Simulation summary

alpha-cristobalite SiO<sub>2</sub> (101) surface bearing 4.9 F per square nanometre, reaction Si* + F* + Si(CH3)3(OCH3)(g) → Si(OCH3)* + SiF(CH3)3(g) at a top Si atom (originally bonded to 3 O and 1 F), A = 1.63 nm² per surface cell | rev-vdW-DF2//r2SCAN+rVV10 (remark: not checked against measurements) | ΔE<sub>uptake</sub> of the ligand: -0.27 eV
HfZrO<sub>4</sub> [Pc, #7], W<sub>Hf</sub>-O<sub>i</sub> pair, ordered alloy, ground-state structure in each charge state | DD-r2SCAN (remark: not checked against measurements) | lowest principal value of the force dipole tensor at defect charge q = 0 (positive when it dilates the crystal): 1.3 eV | intermediate eigenvalue of the elastic dipole tensor in charge state 0 (positive for lattice expansion): 8.2 eV | maximum eigenvalue of the elastic dipole tensor P<sub>ij</sub> for q = 0 (positive = expansive): 10.2 eV
P21/c ZrO<sub>2</sub> co-doped with 3.12% Gd and 3.12% Ga on the cation sublattice, charge-compensated by vacancies on 1.56% of O sites, fully relaxed, single Zr<sub>30</sub>GdGaO<sub>63</sub> SQS | DFT (r2SCAN) (remark: not checked against measurements) | shortest edge length of the pseudo-cubic unit cell: 5.166 angstrom | intermediate pseudocubic lattice constant: 5.220 angstrom | longest pseudocubic lattice parameter: 5.344 angstrom
isolated slab with 6 metal-atom layers built from bulk ferroelectric Pca21 HfO<sub>2</sub> in the (001) orientation, polar axis [001], 3 H<sub>2</sub>O added to each side of the 26 Å² surface cell, positive and negative refer to the as-cut polarization | r2SCAN on r2SCAN+rVV10 geometries (remark: the same calculation in r2SCAN+rVV10 missed its lab check; the film left that phase as it relaxed, and what it became depends on the search; rough, as the bare film leaves this phase) | binding energy per adsorbed H<sub>2</sub>O relative to the pristine film (negative for favorable binding): -1.077 eV